SiGe2N4 [I-42d]; HSEsol (remark: doubtful: it includes the strain energy of another functional's geometry); enthalpy of mixing ΔH_mix from the I-43d end members Si3N4 and Ge3N4 -4.452 meV per atom